Computed values

Compound  Case  Method  Remark  Result
Si–N bond cleavage by aqueous H2PO4⁻ in the silicon nitride cluster model SiH(OH)2-NHSiH3  3 additional explicit H₂O, etchant at 1 mol L⁻¹, associative reaction path  ωB97M-V/SMD//B3LYP-D4  this method missed its lab check; no saddle was found, so a constrained structure stands in for it; in ωB97M-V/SMD it lies below a neighboring minimum, so is no barrier from that side  Gibbs energy of the second transition state relative to the separated reactants (Si-N breaks, 25 °C) -2.5 kJ/mol
clean Mo(110)  one impact of a neutral 50 eV Ar atom, perpendicular impact on a slab at 0 K, lateral offsets of 0.87 Å from an uppermost Mo and 0.84 Å from Mo lying 2.1 Å below the top, depth positive below the highest host atom  r²SCAN molecular dynamics  one trajectory, not a mean  kinetic energy of the projectile (at 0.8 fs) 50.03 eV; kinetic energy of the projectile (at 5 fs) 50.00 eV; kinetic energy of the projectile (at 9.2 fs) 49.80 eV; kinetic energy of the projectile (at 13.4 fs) 48.77 eV; kinetic energy of the projectile (at 17.7 fs) 41.60 eV; kinetic energy of the projectile (at 23 fs) 18.44 eV